Calculated properties

formula; case; method; remark; shortest adsorbate–surface As–Ru distance [Å]
AsH3 adsorbed on Ru(0001), with a quarter layer of O in hcp hollows (2×2); coverage 0.99 per nm², intact; RPBE; at best metastable, as a reacted form is lower in r2SCAN+rVV10; 2.50